HSE12 gives In5GaN4As2 (P1) a DOS near E<sub>F</sub> (about ±0.4 eV) of 0.038 states/eV per atom.